{"formula": "NiAgO2", "sg": "P2/m", "xc": "DFT-r2SCAN", "density of states within about 0.4 eV of the Fermi level [states/eV per atom]": 0.323, "highest zone-centre vibration of the computed cell [cm⁻¹]": 661.8}